{"compound": "monoclinic Fe4Pt2Pd2Ni(100)", "space_group": "No. 12", "system": "film thickness 5.4 Å", "method": "PET-OMat-S (machine-learned potential)", "specific surface energy [J/m²]": 1.88}
{"compound": "tetragonal SrHN", "space_group": "No. 107", "method": "HISS", "remark": "doubtful", "harmonic mean of the directional hole effective masses [m0]": 0.878}
{"compound": "α-EuB3O6", "system": "Vac_B⁰ (4-fold site), 40-atom host supercell, chemical potentials taken from the elemental phases", "method": "HSE06", "remark": "doubtful: it includes the strain energy of another functional's geometry", "ΔEf [eV]": 12.12}
{"compound": "monoclinic Ta3TiC3Si(010)", "space_group": "No. 8", "system": "film thickness 4.6 Å", "method": "HSE06", "work function φ [eV]": 3.75}